Calculated properties

Within RPBE, the (021) TB in C54 TiSi2 (with a the shortest axis and c the longest) (remark: not checked against measurements) is found to have a work of separation of 2.27 J m⁻².

Within RPBE, the Σ49 (9-14)[11-2] symmetric tilt grain boundary in bcc W (remark: not checked against measurements) is found to have a work of separation of 4.40 J m⁻².

the Σ7 (321)[-111] symmetric tilt grain boundary in fcc Al was studied in GGA-PBEsol (remark: not checked against measurements), where its work of separation equals 1.75 J m⁻².

Within r2SCAN meta-GGA, the Σ25 [001](710) symmetrical tilt grain boundary in face-centered cubic iridium (remark: not checked against measurements) is found to have a work of separation of 4.66 J m⁻².

the Σ37 (743)[-111] symmetric tilt grain boundary in CsCl-type RuAl was studied in GGA-PBEsol (remark: not checked against measurements; may depend on the cell's size), where its work of separation equals 4.40 J m⁻².

the Σ7 (111) twist grain boundary in rock-salt MgO was studied in GGA-PBEsol (remark: not checked against measurements), where its work of separation equals 3.91 J m⁻².

the Σ73 (1 1 12)[1-10] symmetric tilt grain boundary in bcc Ta was studied in RPBE (remark: not checked against measurements), where its work of separation equals 3.98 J m⁻².

Within r2SCAN meta-GGA, the Σ11(441)/(-2-25)[1-10] asymmetric tilt GB in fcc Rh (remark: not checked against measurements; a lower structure may exist; the work of separation may be too high; may not be converged; may depend on the cell's size) is found to have a work of separation of 4.11 J m⁻².

Within GGA-PBEsol, the (771)/(113)[1-10] asymmetric tilt CSL boundary (Σ = 3) in B1-phase TiN (remark: not checked against measurements; the cut leaves faces that lie above the crystal's plain ones) is found to have a work of separation of 4.57 J m⁻².

the Σ17 (410)[001] symmetric tilt GB of CsCl-type NiAl was studied in r2SCAN meta-GGA (remark: not checked against measurements), where its work of separation equals 3.59 J m⁻².

Within GGA-PBEsol, the bcc Mo(110)/N (3.6 atoms/nm²)/bcc Mo(110) interface (listed from the bottom up, close-packed rows parallel) (remark: the same calculation in r2SCAN missed its lab check; an idealized interface) is found to have a work of separation at the weakest cut of 5.15 J m⁻².

Within GGA-PBEsol, the (01-12) twin boundary in corundum Al2O3 (remark: not checked against measurements) is found to have a work of separation of 3.02 J m⁻².

Within RPBE, the asymmetric Σ3 [1-10] tilt boundary with (441) and (225) boundary planes in IrAl with the CsCl structure (remark: not checked against measurements) is found to have a work of separation of 2.77 J m⁻².

the (55-1)/(117)[1-10] asymmetric tilt CSL boundary (Σ = 3) in B1-phase TiC was studied in GGA-PBEsol (remark: not checked against measurements), where its work of separation equals 4.07 J m⁻².

the (22-41)[1-100] symmetric tilt grain boundary in hcp Hf was studied in r2SCAN meta-GGA (remark: not checked against measurements; the work of separation may be too high; may not be converged; may depend on the cell's size), where its work of separation equals 3.42 J m⁻².

the Σ31 (651)[-111] symmetric tilt grain boundary in fcc Cu was studied in r2SCAN meta-GGA (remark: not checked against measurements), where its work of separation equals 2.97 J m⁻².

Within r2SCAN meta-GGA, the (301)/[010] symmetric tilt GB of β-Sn (remark: not checked against measurements; r2SCAN puts another bulk phase lower; the work of separation may be too high; may depend on the cell's size) is found to have a work of separation of 0.86 J m⁻².

[1-210](10-15) STGB of hcp Ru was studied in RPBE (remark: not checked against measurements), where its work of separation equals 3.80 J m⁻².

Within HSE06 hybrid DFT, the Σ11 (332)[1-10] symmetric tilt grain boundary in diamond-cubic Ge (remark: not checked against measurements; may not be converged; may depend on the cell's size) is found to have a work of separation of 2.10 J m⁻².

Within GGA-PBEsol, the symmetric tilt grain boundary on the (307) plane about the [010] axis in WSi2 (C11b structure) (remark: not checked against measurements; the cut leaves faces that lie above the crystal's plain ones) is found to have a work of separation of 4.22 J m⁻².

Within GGA-PBEsol, the Σ35 (513)[11-2] symmetric tilt grain boundary in diamond-cubic Si (remark: not checked against measurements) is found to have a work of separation of 2.86 J m⁻².

the Σ21(4-21) STGB (tilt axis [11-2]) in fcc-Au was studied in r2SCAN meta-GGA (remark: not checked against measurements), where its work of separation equals 1.78 J m⁻².

Within r2SCAN meta-GGA, the Σ39 (752)[-111] symmetric tilt grain boundary in CsCl-type RhAl (remark: not checked against measurements) is found to have a work of separation of 2.87 J m⁻².

the Σ11 (113)[1-10] symmetric tilt grain boundary in rock-salt ZrN was studied in r2SCAN meta-GGA (remark: not checked against measurements), where its work of separation equals 2.57 J m⁻².